Calculated properties

Ti2AlN [P63/mmc], added Mo atom, having taken the site of one Al, which it pushed off
functional: r²SCAN
atomic magnetic moment of molybdenum: 0 μB
Ω_rel: 13.5 Å3
closest Mo-Al contact: 2.58 Å
closest Mo-Ti contact: 2.78 Å